Computed values

- Au5Cd8 (space group I-43m), Zn substituting for Au (13-fold site), 1 in 10: DFT-r2SCAN (remark: doubtful) substitution energy E_sub 0.27 eV
- calcium magnesium fluoride CaMgF₄ (space group No. 123), substitutional silicon impurity at the calcium site (Si_Ca), 1 in 4: DFT-PBE substitution energy E_sub 6.86 eV
- A15 Nb3Sn (space group Pm-3n), Al substituting for Sn, 1 in 8: DFT-r2SCAN substitution energy E_sub 0.02 eV
- GeSi3C (space group P1), B substituting for C (next to 3 Ge and 1 Si), 1 in 6: DFT-PBEsol substitution energy E_sub -0.74 eV
- ordered Cd₀.₅Zn₀.₅Se (space group No. 160), substitutional indium impurity at the zinc site (In_Zn), 1 in 7: RPBE (remark: doubtful: it includes the strain energy of another functional's geometry) substitution energy E_sub 0.79 eV
- ZrMo₂ intermetallic (space group No. 141), substitutional hafnium impurity at the zirconium site (Hf_Zr), under -0.8% of biaxial strain in the (001) plane, 1 in 8: PET-MAD-S 1.6 (machine-learned potential) substitution energy E_sub -0.10 eV
- hafnium zirconium titanium oxide Hf₂ZrTiO₈ (space group No. 25), substitutional nitrogen impurity at the oxygen site (N_O) (site 2 of 6), 1 in 16: PW91 substitution energy E_sub 4.90 eV
- rocksalt NTi, substitutional sulfur impurity at the nitrogen site (S_N), 1 in 16: DFT (LDA) (remark: doubtful: it includes the strain energy of another functional's geometry) substitution energy E_sub 3.36 eV